crystal; space group; case; theory; result
orthorhombic GeTe (germanium monotelluride); Pnma, No. 62; (0 1 1) facet; r2SCAN+rVV10; surface energy σ 0.33 J m-2
monoclinic Se2Te2Y3; C2/m, No. 12; -; r2SCAN+rVV10; net magnetic moment μ 0.00 Bohr magnetons per atom
orthorhombic CsNbO5Ti; Pnma, No. 62; -; HSE06+D3; "computed minimum direct band gap 4.71 eV; computed Eg^SOC 4.47 eV; volumetric mass density 4.91 g/cm³; E_compound − E_competing phases -25 meV atom⁻¹"
tetragonal O6RuSb2; P4_2/mnm, No. 136; (0 0 1) facet; r2SCAN; surface energy σ 0.70 J m-2